{"compound": "native tungsten oxide, modeled as amorphous WO3 with 4.1 OH groups per nm², relative to amorphous SiO2 with 4.1 OH groups per nm²", "system": "initial uptake of MoO2Br2 with no inhibitor, at 10 Pa precursor", "method": "transition-state theory on HSE06-D3(BJ)//r2SCAN+rVV10 (no better than guessing on published processes)", "remark": "r2SCAN+rVV10 missed its lab check on sticking probabilities; first steps on ideal surfaces, not a film's selectivity; one patch of a glass that a learned potential made; the limits are for a further step that takes 1 s or no time; the slab has a lower form; this approach missed its lab check on selectivity", "lower limit of log10 of the uptake rate on oxidized W over that on SiO2 at 250 °C": -0.7, "lower limit of log10 of the uptake rate on oxidized W over that on SiO2 at 400 °C": -0.5, "lower limit of log10 of the uptake rate on oxidized W over that on SiO2 at 550 °C": -0.4, "upper bound on log10(r_ox-W/r_SiO2) at 250 °C": 3.5, "upper bound on log10(r_ox-W/r_SiO2) at 400 °C": 2.7, "upper bound on log10(r_ox-W/r_SiO2) at 550 °C": 2.3}